Formula	Case	Theory	Result
gaseous TiEt4⁺	doublet, rearranged, cation of: tetraethyltitanium	ωB97X-D3(BJ)	Hirshfeld charge on the Ti atom 0.45 e; Hirshfeld spin population on the Ti atom 0.14
gaseous TiCl4(thf)⁺	doublet, cation of: tetrachloro(tetrahydrofuran)titanium	ωB97X-D3(BJ)	Hirshfeld charge on the Ti atom 0.45 e; least positive Hirshfeld charge on one Cl atom -0.02 e; most positive Hirshfeld charge on one Cl atom 0.09 e; Hirshfeld charge on the tetrahydrofuran ligand 0.47 e; Hirshfeld spin population on the Ti atom 0.01; lowest Hirshfeld spin population on one Cl atom 0.00
gaseous Ti(NMe2)3(OSiH3)	name: tris(dimethylamido)(siloxo)titanium	ωB97X-D3(BJ)	Hirshfeld charge on the Ti atom 0.55 e; Hirshfeld charge on each dimethylamido ligand -0.08 e; Hirshfeld charge on the siloxo ligand -0.30 e
gaseous Ti(MeCp)H3⁺	doublet, rearranged, cation of: trihydrido(methylcyclopentadienyl)titanium	ωB97X-D3(BJ)	Hirshfeld charge on the Ti atom 0.55 e; Hirshfeld spin population on the Ti atom 0.90